r2SCAN meta-GGA run on 4H-CSi (P6₃mc), complex of a C vacancy and antisite Si on the C sublattice (V_C–Si_C), 4H polytype, charge 0, C1 symmetry, local vibrational mode: the highest of 2, in a phonon gap (remark: its lab check passed, but had no case like this) finished: harmonic vibrational frequency shift on substituting ³⁰Si for the defect's ²⁸Si = -9.2 cm-1